Simulation summary

GeSi5 [I-4m2, no. 119] by GGA-PBEsol → lattice parameter along the a axis 3.869 angstrom, unit-cell edge length c 16.39 angstrom, ρ_calc 2.884 g/cm³, average nearest-neighbour interatomic distance 2.362 angstrom, smallest first-neighbour distance of germanium 2.388 angstrom, d_max from Ge to its first coordination shell 2.388 angstrom
HfZrTiN3 [I4mm], +0.75% biaxial strain in the (100) plane by GGA-PBE → electronic density of states near the Fermi level (within about 0.2 eV) 0.349 states/eV per atom
In2PAs [Pmn21, no. 31], +1.5% shear deformation between [010] and [001] by HSE06 hybrid DFT → calculated band gap 0.9 eV
hexagonal Ge2Sb2Te5 [P-3m1, no. 164], -1% [11-20] uniaxial strain by optB88-vdW → hole conductivity effective mass (directional harmonic mean) 0.086 mₑ, strain energy E_s 0.605 meV per atom, uniaxial stress (tension positive) -0.587 GPa